Simulation summary

r2SCAN+SOC gives the La_Y defect in tetragonal yttrium tetraboride (YB4) (P4/mbm, tetragonal) (1 in every 8 substituted) a density of states within about 0.4 eV of the Fermi level of 0.115 states/eV per atom.
WC gives a (010) film of Mn2Ag2AlS6 (about 10 Å thick (on the ordered crystal's own axes), with Te for the outermost S) a density of states within about 0.2 eV of the Fermi level of 0.349 states/eV per atom, a spin polarisation near the Fermi level of -1.21 % and a largest spin moment on one atom of 2.467 μB.
PET-OMAD-S (machine-learned potential) predicts that orthorhombic Mg3ZrAu2 (Pmc2_1, orthorhombic) (remark: doubtful: it relaxed to a cell whose proportions differ from the given one's by over 8%; without LO-TO splitting) has a highest zone-center phonon of 283 cm-1.
HSE06 predicts that orthorhombic molybdenum diarsenide (MoAs2) (Cmc2_1, orthorhombic) has a computed band gap of 0.0 eV. Measurements on MoAs2 (C2/m) find a band gap of 0 eV (a metal, no gap).